[r2SCAN+U] RbNa2MoO4 (I-42m): shortest Mo–O distance = 1.85 Å, shortest Na–O distance = 2.32 Å, shortest Rb–O distance = 2.93 Å